Calculated properties

We ran r2SCAN+rVV10//rev-vdW-DF2 on surface reaction AlH2(CH3)* → AlH2* + CH3* over Al-terminated D0_23-ZrAl3(110) (remark: the same calculation in rev-vdW-DF2 missed its lab check; the top lies below the separated reactants or products) and found that its energy barrier for the surface reaction from the adsorbed initial state is 0.57 eV and its E_TS − E(gas-phase reactant) is -1.90 eV.

When the gas-phase dissociative electron attachment e⁻ + MnCp(C2Me2)(CO) → MnCp(CO)⁻ + MeC≡CMe (C2Me2: 2-butyne) is calculated with r2SCAN-D4//ωB97X-D3(BJ) (remark: not checked against measurements; a ground state's spin is unsure), the thermochemical threshold at 0 K is 0.65 eV.

We ran DD-PBE0 on HSE06 geometries on the magnesium-tin pair (Mg_Si–Sn_Si) in alpha-quartz silica (charge -1, spin 1/2, about C1 symmetry, nucleus: Sn with 4 O at 1.90 to 1.93 Å, part of the defect, 1.93 Å from the atom with the most spin) (remark: HSE06, which gave the structure, may spread the hole too far) and found that its integrated spin magnetization in the atom's Voronoi volume is -0.009 electrons.

When the carbon-vacancy pair (C_Si–v_Si) in 4H-silicon carbide (4H polytype, charge -2, Cs symmetry, local vibrational mode: the 2nd highest of 4 found about its light atoms, mostly of atoms other than the defect's C, in a phonon gap) is calculated with RPBE at r2SCAN's lattice (remark: its lab check passed, but had no case like this; the ground state's spin is unsure; further local modes may be missing), the ν_harm is 697 cm^-1.

We ran r2SCAN+rVV10 on SiMe3(NHSiMe3) adsorbed on hydroxylated monoclinic HfO2(001), with 7.6 bridging OH per nm² (adsorbed as the whole molecule, 0.95 per square nanometre) and found that its net QTAIM charge of the adsorbate is 0.04 e and its adsorption-induced vacuum level shift is -0.44 eV.

We ran PBEsol ΔSCF on HSE06 geometries on a Si atom (bonded to 2 N at 1.73 to 1.75 Å and 2 Si at 2.34 to 2.36 Å; bonded to the added N; 1.2 Å into the Si from the interface) at a regular Si-Si bond with added NH (charge 0; 0.8 Å into the Si from the interface) in a stack of nitrided SiO2 film on the Si(001) substrate (remark: atoms' shifts narrowly missed their lab check; one small model of the interface; the frozen core made Si's shifts 12% too large in test molecules) and found that its silicon 2p core-electron binding energy relative to its average inside the Si with the defect absent is 0.97 eV, its Si 2p binding energy shift due to initial-state effects, relative to the line averaged over the silicon interior before the defect is introduced is 0.47 eV and its Si 2p BE shift due to core-hole screening, relative to the mean line inside the Si in the absence of the defect is 0.50 eV.

We ran hybrid DFT (HSE06) on oxygen-vacancy–sulfur complex near the interface of an amorphous Al2O3 film on amorphous InGaZn4O7 (at a depth of 0.2 Å in amorphous Al2O3 from interface 1) (remark: one site in one model; a metastable level; the passivant doesn't stay bonded at the defect; includes a wider rearrangement of the stack; this method missed its lab check) and found that its defect level (+6/+4) above E_V of a-InGaZn4O7 is 1.72 eV.

We ran optB86b-vdW on r2SCAN geometries on calcium diffusion via vacancies in ruthenium [#194] (substitutional on the Ru site, paired with V_Ru) (remark: the same calculation in r2SCAN missed its lab check on differences between solutes) and found that its intrinsic diffusion activation energy (equilibrium vacancies) is 4.36 eV and its activation energy of diffusion at a fixed vacancy concentration is 1.43 eV.

We ran rev-vdW-DF2 on the reaction Ti(CH3)Cl3* → Ti(CH2)Cl3* + H* on Al-terminated γ-TiAl(110) precovered with 8.8 CH3 per nm² (slab cell with a surface area of 1.37 nm²) (remark: this method missed its lab check on clean surfaces' barriers; the layer has a lower arrangement that the search missed; the surface itself rearranges; the search may have missed a lower arrangement of the layer; may include a further rebuilding of the surface; the layer is metastable; any barrier to entering the layer is left out; only an estimate, as no saddle converged) and found that its E_TS − E(gas-phase reactant) is 0.12 eV.

We ran LAK on r2SCAN geometries on an O atom (bonded to 4 Zn; 3.02 Å from the defect) at an O vacancy (charge +2; the missing O was bonded to 2 In and 2 Zn; nearest metals Zn at 2.3 Å, Zn at 2.4 Å, In at 2.4 Å, In at 2.7 Å and Zn at 2.9 Å) in a-InZnO (In:Zn = 1:5) (remark: such values missed their lab check; a learned potential made the glass) and found that its ¹⁷O C_Q is 5.08 MHz.

When a Zn atom (bonded to 4 O; 3.21 Å from the defect) at an O vacancy holding one H (charge -1; as H on metal; the missing O was bonded to 2 In and 1 Zn; nearest metals Zn at 1.9 Å, In at 2.1 Å, In at 2.2 Å, Zn at 2.6 Å and Zn at 2.9 Å) in a-InZnO (In:Zn = 1:3) is calculated with HSE06 on r2SCAN geometries (remark: such values missed their lab check; a learned potential made the glass; it may ionize in a larger cell; metals trap two of the electrons, and in HSE06 such forms are almost never as stable as charge +1), the ⁶⁷Zn quadrupolar coupling constant C_Q is -14.8 MHz.

We ran rev-vdW-DF2 on Rh–(cyclic C(CH2)CHCHCHCH) fragment on the Rh(100) surface (remark: this method missed its lab check; an adsorbate's ring lies on the surface, and has nearly left its metal) and found that its formation energy w.r.t. Rh(s) + CH4(g) + H2(g) is 4.66 eV.

We ran PBEsol on HSE06 geometries on an O vacancy with added 2 H (charge +2; 1.7 Å into the amorphous InGaZnO4 from the interface; nearest its centre are H at 1.4 Å, O at 1.6 Å and Zn at 2.1 Å) in a stack of bilayer of a-Al2O3 on top of a-InGaZnO4 (remark: atoms' shifts narrowly missed their lab check; one small model of the interface) and found that its initial-state Ga 2p binding energy shift due to the defect, for a single atom 4.3 Å from the defect centre is 0.81 eV, its initial-state O 1s binding energy shift due to the defect, for a single atom 4.6 Å from the defect centre is 0.46 eV, its initial-state O 1s binding energy shift due to the defect, for a single atom 4.7 Å from the defect centre is 0.49 eV, its initial-state Zn 2p binding energy shift due to the defect, for a single atom 4.9 Å from the defect centre is 0.76 eV, its initial-state Al 2p binding energy shift due to the defect, for a single atom 5.1 Å from the defect centre is 0.54 eV and its initial-state In 3d binding energy shift due to the defect, for a single atom 5.5 Å from the defect centre is 0.72 eV.

We ran hybrid DFT (HSE06) on As on C's site next to a vacancy of C in C [Fd-3m] (net spin 1 μB at charge 0 and 0 μB at charge -1) (remark: such energies were too low in their lab check) and found that its classical (Franck-Condon) emission energy for radiative electron capture at charge 0 is 3.87 eV, its vertical photoionization energy for electron emission from charge state -1 is 4.04 eV, its vertical optical emission energy, defect to valence band, charge -1 before capture is 1.26 eV and its vertical valence-band-to-defect transition energy, initial charge 0 is 1.43 eV.

We ran HSE06-D3(BJ)//r2SCAN+rVV10 on the reaction O-Hf(NEtMe)3* + H2O → O-Hf(NEtMe)2(OH)* + HNEtMe (co-reactant's ligand exchange; following O-H* + Hf(NEtMe)4 → O-Hf(NEtMe)3* + HNEtMe; the grafted Hf is bonded to two O of the surface) on amorphous InGaZnO4 with an areal OH density of 6.9 groups/nm² (in-plane supercell area 1.16 nm²) (remark: not checked against measurements; one patch of a glass that a learned potential made; the reference surface relaxed to a lower form) and found that its adsorption energy before reaction (negative if bound) is -0.90 eV, its energy change on going from the separated reactants to the separated products is -0.24 eV, its E_rxn at the most stable site found (separated products vs. separated reactants) is -0.81 eV, its ΔE_rxn from the separated reactants to the adsorbed products, prior to desorption is -1.17 eV and its ΔE_des of the gaseous product is 0.92 eV.

We ran optB88-vdW//rev-vdW-DF2 on the reaction Co(iPr-amd)2* → Co(CH3CH(CH3)NC(CH3)NC(CH3)CH3)(iPr-amd)* + H* on Co/Si-terminated CoSi(100) precovered with 10.2 H per nm² (1.56 nm² cell, iPr-amd: N,N'-diisopropylacetamidinate) (remark: the same calculation in rev-vdW-DF2 missed its lab check on clean surfaces' barriers; close to its periodic image, so may depend on the cell's size; the barrier may be far too high, as the path may not begin at the reactant's lowest pose) and found that its energy barrier for the surface reaction from the adsorbed initial state is 0.87 eV.

We ran r2SCAN+rVV10 on one Br atom on free-standing monolayer 1H-WS2 with two S vacancies, one in each face and as close as they can be (at its landing spot on the sheet) and found that its highest harmonic normal-mode frequency of the guest with all host atoms fixed is 181 cm^-1, its ω_harm of the guest (2nd highest mode, fixed sheet) is 175 cm^-1 and its ω_harm of the guest (3rd highest mode, frozen sheet) is 175 cm^-1.

When one NH3 molecule in amorphous phase of GeO2 (at one cell's bottleneck, in a ring of 11 Ge and 11 O atoms, centred 2.21 Å from the nearest atom of the undisturbed glass, closest contact H to O 1.84 Å, at the transition state) is calculated with r2SCAN+rVV10 (remark: a learned potential made the glass; a lower path may be missing), the largest harmonic wavenumber of the guest species with the host immobilized is 3580 cm^-1, the ω_harm of the guest (2nd highest mode, fixed host) is 3530 cm^-1, the ω_harm of the guest (3rd highest mode, fixed host) is 3440 cm^-1, the harmonic vibrational frequency of the guest's 4th highest mode with the glass atoms frozen is 1670 cm^-1, the harmonic vibrational frequency of the guest's 5th highest mode with the glass atoms frozen is 1610 cm^-1 and the harmonic vibrational frequency of the guest's 6th highest mode with the glass atoms frozen is 1190 cm^-1.

When interstitial C near the interface of nitrided SiO2 on the polar faces of 4H-SiC (0.4 Å into the 4H-SiC from interface 1, the Si face, (0001), of 4H-SiC against nitrided SiO2, bonded to 4 Si at charge +2, bonded to 4 Si at charge -2, Fermi level at the VBM of 4H-SiC, against graphite) is calculated with DFT (r2SCAN) (remark: one site in one model; the defect moves or rebonds away from this site; a charge may be bound only by the small cell; its depth differs with its charge; not checked against measurements), the E_f (q = +2) is 4.48 eV.

When an O atom (of a hydroxyl; neighbours In at 2.24 Å (which has 6 O), In at 2.28 Å (5 O), In at 2.33 Å (6 O); H at 1.004 Å; 1.0 Å from the defect) at interstitial H (charge +1; as a hydroxyl; nearest metals In at 2.6 Å, In at 2.6 Å, In at 2.6 Å, In at 2.8 Å and In at 3.2 Å) in a-InGaO (In:Ga = 3:1) (1 eV line broadening, absolute energy scale set by the measured peak of ZnO) is calculated with r2SCAN with half a core hole (remark: not checked against measurements; a learned potential made the glass; includes a lasting rearrangement of the glass), the O K-edge absorption cross section at the 1st of 3 peaks is 0.69 Mb, the O K-edge absorption cross section at the 2nd of 3 peaks is 1.21 Mb and the oxygen K-edge X-ray absorption cross section at peak 3 of 3 is 1.29 Mb.

We ran r2SCAN+rVV10 on the reaction N-H* + MoO2Cl2 → N-MoO2Cl* + HCl (first ligand exchange) on θ-TaN(0001), with a full layer of NH in the places of the next N (0.89 nm² cell) (remark: not checked against measurements; a structure isn't fully relaxed; its electronic state is in doubt) and found that its adsorption energy before reaction (negative if bound) is -0.98 eV, its ΔE_rxn from the separated reactants to the adsorbed products, prior to desorption is -1.62 eV and its ΔE_des of the gaseous product is 0.53 eV.

When the gas-phase reaction Mo(MeCp)(CO)(NO) + Si(NH2)(OSiH3)3 → MoH(NHSi(OSiH3)3)(MeCp)(CO)(NO) (second reactant: a molecular model of an amino group on oxide; surface modeled: silicon oxynitride) is calculated with transition-state theory with Eckart tunneling on r2SCAN-D4//ωB97X-D3(BJ) (remark: not checked against measurements; overstated, as the saddle lies below the reactants; the pair may be trapped as a complex), the common logarithm of the high-pressure limiting rate coefficient in cm³ molecule⁻¹ s⁻¹ at 100 °C is -13.0, the common logarithm of the high-pressure limiting rate coefficient in cm³ molecule⁻¹ s⁻¹ at 200 °C is -14.0, the common logarithm of the high-pressure limiting rate coefficient in cm³ molecule⁻¹ s⁻¹ at 300 °C is -14.7 and the common logarithm of the high-pressure limiting rate coefficient in cm³ molecule⁻¹ s⁻¹ at 400 °C is -15.1.

We ran r2SCAN ΔSCF on HSE06 geometries on an O atom (bonded to 2 Ga at 1.89 Å and 1 In at 2.15 Å; 4.5 Å from the defect's centre; 1.1 Å into the amorphous In3GaZn2O8 from the interface) at an O vacancy (charge +2; 1.1 Å into the amorphous In3GaZn2O8 from the interface) in a stack of amorphous Al2O3 on amorphous In3GaZn2O8 (remark: atoms' shifts narrowly missed their lab check; one small model of the interface; includes a wider rearrangement of the stack; not converged with the cell's size) and found that its O 1s core-level shift with respect to the mean binding energy in the interior of a-In3GaZn2O8 without the defect is 1.01 eV.

When sodium on the indium site in indium phosphide (charge -1, spin 1/2, about C3v symmetry, nucleus: In with 4 P at 2.55 to 2.57 Å, 2.56 Å from the atom with the most spin, mean of 3 alike) is calculated with PBEsol on HSE06 geometries (remark: the isotropic part lacks core polarization), the A_iso(¹¹⁵In) is -65.8 MHz and the anisotropic ¹¹⁵In hyperfine interaction constant b (A∥ = a + 2b) is -2.19 MHz.

We ran r2SCAN+rVV10 on Hf0.5Zr0.5O2 with the monoclinic P21/c structure and dual cation substitution by Ba (6.25%) and Nb (12.5%) (no applied stress, one SQS realization with cell contents Hf13Zr13Nb4Ba2O64) (remark: not checked against measurements; the monoclinic phase is strongly distorted) and found that its B_VRH is 186 GPa and its shear modulus G (VRH) is 74 GPa.

When Na-Y co-doped wurtzite ZnO with 16.7% Na and 16.7% Y on the cation sites (no applied stress, one SQS realization with cell contents Zn32Na8Y8O48) is calculated with HSE06 on r2SCAN+rVV10 geometries (remark: this method missed its lab check), the calculated energy band gap (counting any defect levels) is 2.67 eV.

When the reactant complex of the gas-phase protolysis WOCl4 + CH3SH → WO(CH3S)Cl3 + HCl (singlet) is calculated with PBE0-D3(BJ)//ωB97X-D3(BJ) (remark: not checked against measurements), the H − H(separated reactants) at 298 K is -58.6 kJ/mol.

When a surface In atom (bonded to 5 O, and to O of the adsorbate; 1.4 Å below the adsorbate-free surface's top heavy atom) beside reacted acetylacetone (enol) (split into C5H7O2 (on In) and H (on O)) on hydroxylated (111) surface of bixbyite-type In2O3 with a bridging OH coverage of 3.4 nm⁻² (coverage = 0.56/nm2) is calculated with r2SCAN ΔSCF on r2SCAN+rVV10 geometries (remark: other products may be lower), the E_B(In 3d5/2) − E_B(substrate In 3d5/2) is 0.12 eV, the ΔBE_initial(In 3d5/2) vs. substrate peak is 0.05 eV and the final-state relaxation term in BE(In 3d5/2) − BE(substrate In 3d5/2) is 0.07 eV.

We ran G0W0@ωB97X-D3(BJ)//ωB97X-D3(BJ) on gaseous PbF (name: lead monofluoride) (remark: not checked against measurements) and found that its binding energy of occupied level 7, counted from the highest, with levels of like energy grouped is 16.7 eV and its binding energy of occupied level 8, counted from the highest, with levels of like energy grouped is 33.6 eV.

We ran rev-vdW-DF2 on H2 adsorption on the Ru/Si-terminated CsCl-type RuSi(110) surface bearing 14.4 H per nm² (slab cell with a surface area of 0.97 nm²) (remark: this method missed its lab check on clean surfaces) and found that its adsorption energy E_ads (negative = bound) is -0.07 eV.

We ran r2SCAN molecular dynamics on the recoil ejection of Mo from the surface of initially bare Mo(100), then modified (added N: 5.1 per nm²) (kick along the outward normal to the Mo atom, which has 9 Mo-Mo and 2 Mo-N bonds to the surface and lies 0.44 Å below the highest atom, 0.79 nm² cell at 0 K, one trajectory after a recoil of 7.589 eV) and found that its force pulling the Mo atom back toward the surface at 188.15 fs is 0.45 eV/Å and its force pulling the Mo atom back toward the surface at 261.13 fs is 0.25 eV/Å.

When an O atom (neighbours Ga at 1.85 Å (which has 5 O), Ga at 1.87 Å (4 O), Ga at 1.95 Å (5 O); 2.57 Å from the defect) at an O vacancy holding one H (charge -1; as H on metal; the missing O was bonded to 3 Ga; nearest metals Ga at 1.7 Å, Ga at 1.7 Å, Ga at 2.0 Å, Ga at 3.3 Å and Ga at 3.3 Å) in Ga2O3 (amorphous) is calculated with DFT (r2SCAN) (remark: such values missed their lab check; a learned potential made the glass; metals trap two of the electrons), the ¹⁷O C_Q is 4.75 MHz and the quadrupolar asymmetry parameter η_Q is 0.58.